H interstitial near the interfaces of HfO<sub>2</sub> on SiO<sub>2</sub> on Si(110), 3.4 Å into Si, measured from interface 1, the upper (110) Si face in contact with SiO<sub>2</sub>, 2 Si bonds (q = +1), 1 Si bonds (q = -1); HISS (remark: one site in one model; a metastable level in HSE06; the same calculation in HSE06 missed its lab check); transition level above valence band of Si (+1/0): 1.11 eV
interstitial H atom near the interface of a HfO<sub>2</sub> layer on Si(001), 0.8 Å into the amorphous HfO2 from interface 2, the lower (001) face of Si against HfO2, bonded to 1 O at charge +1, bonded to 2 Hf at charge -1; TASK (remark: one site in one model; one charge is only metastable; its rebonding leaves an atom further out short of a bond; the same calculation in HSE06 missed its lab check); transition level above valence band of Si (+1/0): 1.80 eV
Si dangling bond (backed by two N and one O) with added O near the interface of Si4O5N2 on Si(001), distance from interface 1 into the amorphous Si<sub>4</sub>O<sub>5</sub>N<sub>2</sub>: 4.1 Å; HISS (remark: one site in one model; a lower structure may be missing; the passivant also bonds to other atoms; its rebonding leaves an atom further out short of a bond; the same calculation in HSE06 missed its lab check); transition level above valence band of Si (+1/0): 0.33 eV; transition level above valence band of Si (0/-1): 1.30 eV
interstitial H atom near the interface of a SiO<sub>2</sub> layer on Si(111), 0.8 Å into Si, measured from interface 1, 2 Si bonds (q = +1), 1 Si bonds (q = -1); HISS (remark: one site in one model; its depth differs with its charge; the same calculation in HSE06 missed its lab check); transition level above valence band of Si (+1/-1): 1.20 eV
interstitial H near the interface of Hf0.5Zr0.5O2/SiO2 on Si(001), 1.3 Å into the amorphous SiO2 from interface 1, the upper (001) face of Si against SiO2, bonded to 1 Si at charge +1, bonded to 1 Si at charge -1; DFT (r2SCAN) (remark: one site in one model; its rebonding leaves an atom further out short of a bond; not converged with the cell's size; its depth differs with its charge; the same calculation in HSE06 missed its lab check); transition level above valence band of Si (0/-1): 0.36 eV
a Si vacancy near the interface of Si3N4 on Si(001), 3.8 Å into the Si from interface 1, at a site bonded to 4 Si; DFT (r2SCAN) (remark: one site in one model; the defect moves or rebonds away from this site; includes a wider rearrangement of the stack; its rebonding leaves an atom further out short of a bond; not converged with the cell's size; the same calculation in HSE06 missed its lab check); transition level above valence band of Si (-1/-2): 0.73 eV
near-interfacial V_Si center in a Si<sub>2</sub>N<sub>2</sub>O-on-Si(001) stack, 9.0 Å on the Si side of interface 2, site bonded to 4 Si atoms; HISS (remark: one site in one model; a nearby site is lower; a lower state of another sort isn't counted; a broken-symmetry spin state; the same calculation in HSE06 missed its lab check); transition level above valence band of Si (+1/0): 0.24 eV
an O vacancy near the interface of ZrO2/SiO2 on Si(001), 2.3 Å into the amorphous SiO2 from interface 3, the second interface of SiO2 with ZrO2, at a site bonded to 2 Si; hybrid DFT (HSE06) (remark: one site in one model; includes a wider rearrangement of the stack; not converged with the cell's size; this method missed its lab check); transition level above valence band of Si (+2/0): 0.03 eV; transition level below conduction band of Si (+2/0): 1.10 eV; transition level above valence band of amorphous ZrO2 (+2/0): 3.33 eV; transition level below conduction band of amorphous ZrO2 (+2/0): 1.74 eV; transition level above valence band of amorphous SiO2 (+2/0): 3.84 eV; transition level below conduction band of amorphous SiO2 (+2/0): 3.63 eV
O vacancy with 2 N in place of 2 O beside it near the interface of Al2O3 on Si(001), 0.2 Å into amorphous Al<sub>2</sub>O<sub>3</sub> from interface 1, the upper Si(001) face against Al<sub>2</sub>O<sub>3</sub>; HISS (remark: one site in one model; a metastable level in HSE06; includes a wider rearrangement of the stack; its rebonding leaves an atom further out short of a bond; the same calculation in HSE06 missed its lab check); transition level above valence band of Si (-1/-2): 0.26 eV